InGaN2 (P3m1) / GFN1-xTB (tight binding) / atomic volume 15.0 Å^3/atom
Ag3CuO2 (#166) / optB88-vdW / atomic volume 17.2 Å^3/atom